DD-r2SCAN run on m-HfO2, substitutional F impurity at the O site next to a missing O atom, on the O site with 3 Hf neighbours at a mean 2.08 Å and the O site with 3 Hf neighbours at a mean 2.08 Å, net spin 0 μB at charge +3 and 1 μB at charge +2 (remark: the pair isn't bound at some charges; the host also self-traps holes; such values missed their lab check) finished: emission width at 0 K (hole capture at charge +2) = 0.53 eV